Computed values

Q: What does r2SCAN give for the Be_In-Si_In complex in zincblende indium phosphide (space group F-43m) (charge 0, Cs symmetry, local vibrational mode: the 6th highest of 12 found about its light atoms) (remark: further local modes may be missing; the cell may be too small)?
A: The angle of the mode eigenvector to a ⟨110⟩ axis at the defect's beryllium atom is 17 degrees.